Simulation summary

We ran r²SCAN on vacancy-assisted Ru migration in Hf (space group P6$_{3}$/mmc) (substituting for Hf, as a complex with a vacant Hf site) and found that its magnetic moment of the ruthenium atom in the minimum-energy configuration is 0.0 Bohr magnetons, its ground-state relaxation volume is -17.9 Å^3 and its shortest Ru-Hf distance in the lowest-energy state is 2.68 Å.